{"compound": "hydroxylated anatase TiO2(001), with 4.7 terminal OH per nm²", "system": "Ga atom (in C2H6Ga; bonded to 2 C, and to 2 O of the surface) of the adsorbed product of the step O-H* + GaMe3 → O-GaMe2* + CH4, coverage 0.78 per nm²", "method": "r2SCAN ΔSCF on r2SCAN+rVV10 geometries", "remark": "its lab check passed, but had no case like this; the real surface's full reconstruction is left out; its calibration, in a metal, may not carry over; the product may have lower forms", "core-level Ga 2p3/2 binding energy (from the vacuum level of the adsorbate-free surface, calibrated to one measured line) [eV]": 1122.25}